When the recoil ejection of O from the surface of bare amorphous Al₂O₃ (O knocked outward at 0° to the surface normal, starting 0.71 Å below the highest atom, 3 O-Al bonds to the substrate, 1.11 nm² supercell at 0 K) is calculated with DFT (r2SCAN) (remark: a learned potential made the glass; on a coarse k-mesh that may miss the band edges), the calculated energy gap of the slab prior to the recoil event is 4.39 eV. When InSb (F-43m) with Ge on 1.56% of the In sites (2.3×10²⁰ cm⁻³) (periodic array of neutral dopants, at the undoped r2SCAN+rVV10 lattice, no spin-orbit coupling) is calculated with TASK on r²SCAN geometries (remark: not checked against measurements; its carriers are neither clearly free nor bound), the v_doped/v_undoped (conduction band velocity, supercell folding corrected, at the filling level for one electron per dopant) is 1.01, the spectral weight retained by the unfolded CB at the energy that one electron per dopant would fill it to is 97 %, the Ge contribution to the conduction band at the energy reached by filling it with one electron per dopant is 2.3 % and the site-projected conduction-band weight (replaced atom, before doping, at the level reached with one electron per dopant) is 0.8 %. When the reaction Ru(C6H6)(chd)* → Ru(chd)* + C6H6* on Ru(10-15) precovered with 1.2 chd per nm² (1.69 nm² cell, chd: 1,3-cyclohexadiene) is calculated with harmonic transition-state theory on RPBE//rev-vdW-DF2 (remark: DFT didn't follow the whole path; may be too fast, as any rise to the separated fragments isn't counted), the log10 of the reactive uptake coefficient at 300 °C, excluding site blocking by the layer is -5.3. We ran r²SCAN+rVV10 on one N2 molecule in amorphous Y2O3 (at one cell's lowest site, centred 1.41 Å from the nearest atom of the undisturbed glass, closest contact N to O 2.51 Å, at rest) (remark: a learned potential made the glass; bonds of the glass change; counted from a lower form of the glass) and found that its net molecular charge (Bader) is -0.22 e, its bond length r of the molecule is 1.121 angstrom, its maximum displacement magnitude among the glass matrix atoms is 2.35 angstrom and its E_strain (glass) is 0.19 eV. When an F atom (bonded to Ga of the surface) of reacted ClF3 (split into Cl (on As and In), F (on Ga), F (on In) and F (on Ga and In)) on clean In₀.₅Ga₀.₅As(110) slab (surface coverage 0.69 nm⁻²) is calculated with r²SCAN ΔSCF on r²SCAN+rVV10 geometries (remark: not checked against measurements; the alloy is an ordered stand-in; other products may be lower), the F 1s binding energy shift with respect to the mean F bonded to Cl in the free ClF₃ molecule (3 atoms) is -4.74 eV, the F 1s CLS, initial-state component, relative to F bonded to Cl in ClF₃(g), 3-atom mean is -3.01 eV and the ΔE_FS(F 1s) relative to the mean over 3 F atoms bonded to Cl in gaseous ClF₃ is -1.73 eV. When outward diffusion of O at the Si/Ti-terminated C54-TiSi₂(131) surface (axes a < b < c, the most weakly bound atom of an adsorbed layer of 5.4 O atoms/nm² (4 per cell), with the others left on the surface, from its most stable site 2.15 to 4.3 Å deep to that up to 2.15 Å deep) is calculated with RPBE on rescaled rev-vdW-DF2 geometries (remark: not checked against measurements), the ZPE-uncorrected overall barrier is 0.05 eV. We ran hybrid DFT (HSE06) on Sc on Zr's site next to Ta on Zr's site in monoclinic ZrO2 (P21/c) (in its lowest form at each charge) (remark: the supercell may bias an open shell's anisotropy; not checked against measurements) and found that its P_min (q = -1, E_F at VBM), lowest principal value of the elastic dipole tensor P_ij (P > 0 for expansion) is -6.5 eV, its intermediate principal component of the defect elastic dipole in charge state -1, Fermi energy at the valence-band maximum, positive for a defect that expands the host is -5.4 eV and its largest eigenvalue of the defect force-dipole tensor at charge -1, with the Fermi level at the valence band edge (positive when the defect expands the lattice) is -0.3 eV. We ran ωB97M-V/SMD//B3LYP-D4 on the aluminum silicate model compound Si(OH)₃-OAl(OH)₂(H₂O) undergoing Si–O cleavage by HF₂⁻ in aqueous medium (plus 3 explicit H2O, etchant conc. 1 M, proceeding associatively) (remark: this method missed its lab check; the metal has fewer neighbors than in many solids, so may react far more easily than its film; the metal may hold too few waters; forms with a further bridge, which can be much lower, were left out) and found that its Gibbs energy of activation at 25 °C taken as the largest increase from the reactants or any preceding minimum is 62.5 kJ mol⁻¹ and its base-10 logarithm of the per-bond Eyring rate in s⁻¹ at 25 °C and an etchant concentration of 1 mol L⁻¹ is 1.8. When the etch step (*Ge)2(*GeH)Ge(SH) + HCl(g) → (*Ge)2(*GeH)GeCl + H2S(g) (HCl replacing SH) on germanium (100)-(2×1) surface whose dimers each carry one SH and one H, with SH always on the same side of the row (at the Ge that loses its 2.27 Å bond, starting from S at 2.27 Å and Ge at 2.45, 2.46, 2.51 Å, 1.28 nm² surface cell) is calculated with r²SCAN+rVV10 (remark: its k-points omit Γ, so the gap may be too wide), the calculated initial thin-slab band gap including surface states is 1.37 eV, the calculated transition-state bandgap of the thin slab with surface states is 1.18 eV and the calculated thin-slab band gap including surface states after the reaction step and removal of any gaseous product is 1.39 eV. When the reaction cyclo[C(CC)CCCHCH]* → CHCHC(CC)CC* on Al/Ru-terminated RuAl(110) is calculated with r²SCAN+rVV10//rev-vdW-DF2 (remark: the same calculation in rev-vdW-DF2 missed its lab check; the slab's lower magnetic state isn't used), the activation energy from the adsorbed reactant is 1.65 eV. When an O atom (bonded to 1 In and 2 Ga; 3.45 Å from the defect) at interstitial H (charge -1; as a hydroxyl; nearest metals Zn at 2.5 Å, In at 2.5 Å, Zn at 2.5 Å, In at 2.6 Å and Zn at 2.6 Å) in a-InGaZnO₄ (cooling rate 3 K/ps) is calculated with DFT (r2SCAN) (remark: not checked against measurements; a learned potential made the glass; it may ionize in a larger cell; metals trap two of the electrons, and in HSE06 such forms are almost never as stable as charge +1; includes a lasting rearrangement of the glass; without the cell's charged background, about 0.2 eV higher per unit of positive charge; with the core hole its sign may differ), the ΔE_B(O 1s, initial state) with respect to the pristine-film O average is 0.21 eV and the initial-state chemical shift of the O 1s XPS binding energy from the same atom's defect-free value is -0.29 eV. When SiHCl₂ adsorbed on an IrSi(011) slab (axes b < a < c), Si-terminated and precovered with 8.9 Cl per nm² (lateral cell area: 1.57 nm²) is calculated with rev-vdW-DF2 (remark: this method missed its lab check on clean surfaces; the layer rearranges into a higher form than its reference, and a lower one may exist; an adsorbed state may be short-lived), the energy of formation from HCl(g), SiH₄(g) and H₂(g) is -2.04 eV and the coverage-induced change in adsorption energy from the clean surface (positive if weaker) is 1.26 eV. When the aqueous reaction of HCl with TiF₃-NH₂ (a model cluster for the oxidised surface of titanium nitride) that breaks the Ti–N bond (pathway with the new ligand coordinating to the metal first, 3 additional explicit waters, preformed etchant complex at 1 mol/L) is calculated with ωB97M-V/SMD//B3LYP-D4 (remark: this method missed its lab check; the metal has fewer neighbors than in many solids, so may react far more easily than its film; the metal may hold too few waters; ωB97M-V's barriers on metals are below measured ones), the Gibbs energy of activation at 25 °C taken as the largest increase from the reactants or any preceding minimum is 64.5 kJ mol⁻¹ and the log10 of the pseudo-first-order Eyring rate constant per bond in s⁻¹ at 25 °C and 1 mol/L preassociated etchant is 1.5. We ran optB88-vdW//rev-vdW-DF2 on the reaction Rh(Cp)* + O* → Rh(cyclo[CCHCHCHCH])* + OH* on Rh(100) (remark: this method puts whole depositions too far uphill; an adsorbate's ring lies on the surface, and has nearly left its metal) and found that its ΔE_r (each adsorbed species calculated separately) is -0.02 eV. We ran PBEsol on HSE06 geometries on In at the Ga position complexed with a Ga vacancy defect in β-Ga₂O₃ (C2/m) (charge -2, spin 1/2, on the Ga site with 4 O at a mean 1.84 Å and the Ga site with 6 O at a mean 2.00 Å, about Cs symmetry, nucleus: Ga with 6 O at 1.91 to 2.11 Å, 1.97 Å from the atom with the most spin, mean of 2 alike) and found that its ⁶⁹Ga quadrupole coupling constant is 11.6 MHz and its Voronoi atomic spin population ρ is -0.006 electrons. We ran ωB97M-V//ωB97X-D3(BJ) on the gas-phase reaction Ru(C2H5)Cp(CO)2 + SiCl(OSiH3)3 → Ru(C2H5)Cl(CO)2 + Si(OSiH3)3(cyclo[CHCHCHCHCH]) (second reactant: a molecular model of a chloride; surface modeled: silica) and found that its quantum tunnelling correction factor at 100 °C from the Eckart model for the highest transition state is 1, its quantum tunnelling correction factor at 200 °C from the Eckart model for the highest transition state is 1, its quantum tunnelling correction factor at 300 °C from the Eckart model for the highest transition state is 1 and its quantum tunnelling correction factor at 400 °C from the Eckart model for the highest transition state is 1. When an interstitial F impurity in the subsurface of Ir(211) (stepped) (F coverage of 1.4 atoms/nm², most favorable site at most 2.15 Å beneath the surface) is calculated with r²SCAN+rVV10 on rescaled rev-vdW-DF2 geometries (remark: the same calculation in rev-vdW-DF2 missed its lab check on pure metals; a host atom moved far off its site; metastable, as a structure with a displaced host atom lies lower), the absorption energy E_abs of F referenced to HF(g) − 1/2 H₂(g) (negative when exothermic) is 4.62 eV and the energy relative to the adsorbed state F* is 5.21 eV. When an O atom (bonded to 1 In, 1 Ga and 1 Zn; to 2 In, 1 Ga and 1 Zn without the defect; 2.38 Å from the defect) at an O vacancy holding one H (charge +1; as H on metal; the missing O was bonded to 2 In and 1 Zn; nearest metals In at 2.1 Å, Zn at 2.5 Å, Zn at 2.6 Å, In at 2.7 Å and Zn at 3.2 Å) in amorphous In-Ga-Zn oxide (In:Ga:Zn = 2:1:2) is calculated with LAK on r²SCAN geometries (remark: such values missed their lab check; a learned potential made the glass), the ¹⁷O quadrupole coupling C_Q (eQV_zz/h) is 3.99 MHz. We ran r²SCAN + Boltzmann transport with a constant mean free path on Ti2Ni-type Mg₂Pd (cell and coordinates from the r²SCAN meta-GGA) (remark: this method missed its lab check; the bands' parts of the mean Hall coefficient nearly cancel, so unequal scattering could change even its sign) and found that its apparent carrier concentration from the magnitude of the mean Hall coefficient at 295 K is 9.95 ×10²² cm⁻³ and its Hall mobility μ_H at 295 K per nanometer of mean free path is 0.379 cm2/V·s. We ran ωB97X-D3(BJ) on the product complex of the gas-phase protolysis Ru(Me-amd)2(CO)2 + HCl → Ru(Me-amd)Cl(CO)2 + HMe-amd (singlet; HMe-amd: N,N'-dimethylacetamidine, Me-amd: N,N'-dimethylacetamidinate) and found that its d(H–N) for the bond formed by the reaction is 1.02 angstrom and its Mayer bond index of the H-N bond that the reaction creates is 0.90. When LuPdGe (Imm2) (r2SCAN structure, axes a < c < b) is calculated with PBEsol + Boltzmann transport with a constant mean free path (remark: the same calculation in r2SCAN missed its lab check; so anisotropic that a polycrystal's value can lie far from the mean), the apparent carrier concentration from the magnitude of the mean Hall coefficient at 295 K is 1.57 ×10²² cm⁻³ and the Hall mobility μ_H at 295 K per nanometer of mean free path is 1.49 cm2/V·s. When the reactant complex of the gas-phase protolysis Hf(N(CH3)2)3Cp + CH3OH → Hf(N(CH3)2)3(CH3O) + CpH (S = 0) is calculated with ωB97X-D3(BJ), the distance between the Hf and C atoms whose bond is broken in the reaction is 2.50 angstrom, the Mayer bond order of the reaction's scissile Hf–C bond is 1.69, the distance between the H and O atoms whose bond is broken in the reaction is 0.98 angstrom, the Mayer bond order of the reaction's scissile H–O bond is 0.91, the d(Hf–O) for the bond formed by the reaction is 3.40 angstrom and the Mayer bond index of the Hf-O bond that the reaction creates is 0.13. We ran transition-state theory with Eckart tunneling on PW6B95-D3(BJ)//ωB97X-D3(BJ) on the gas-phase conversion of SnCl₃I to SnCl₂I₂ via protonolysis by HI with release of HCl (remark: the same calculation in ωB97M-V missed its lab check on rates) and found that its log10 of the high-pressure-limit rate constant (cm³ molecule⁻¹ s⁻¹) at 100 °C is -22.7, its log10 of the high-pressure-limit rate constant (cm³ molecule⁻¹ s⁻¹) at 200 °C is -20.7, its log10 of the high-pressure-limit rate constant (cm³ molecule⁻¹ s⁻¹) at 300 °C is -19.4 and its log10 of the high-pressure-limit rate constant (cm³ molecule⁻¹ s⁻¹) at 400 °C is -18.4. We ran B3LYP-D4/C-PCM on the wet chemical oxidation of the Si-Ge bond in SiGe (cluster model Si(OH)₃-Ge(GeH₃)₃) by aqueous H₂O₂ (with 3 extra water molecules treated explicitly, 1 mol L⁻¹ etchant, oxidation via a multistep mechanism) (remark: this method missed its lab check; ωB97M-V's barriers for Ge and SiGe are far above those from measured etch rates) and found that its increase in Gibbs energy at 25 °C across the pair of points setting the barrier in ωB97M-V is 81.2 kJ mol⁻¹.